Simulation summary

When NaS (Pm-3m, no. 221) (at 6 GPa) is calculated with PBE, the density of states N(E) averaged over approximately E_F ± 0.2 eV is 0.787 states/eV per atom, the Fermi velocity averaged over the Fermi surface is 5.579 10⁵ m/s and the H − H(P63/mmc) is 296.8 meV/atom.